HISS predicts that Co substituting for Hf in HfO2 [P42/nmc] (25% Co) (remark: doubtful) has a calculated widest gap near the Fermi level of 3.015 eV. Experiment gives undoped HfO2 (monoclinic, P21/c) a band gap of 5.8 eV.

r2SCANh gives the Fe_{Zn} defect in silver zinc iodide Ag2ZnI4 [Pmn21] (1 out of 4) a calculated widest gap near the Fermi level of 2.385 eV, a calculated gap between filled and empty levels of 2.385 eV, a net spin moment of the cell of 4 μB and a largest spin moment on one atom of 3.536 μB.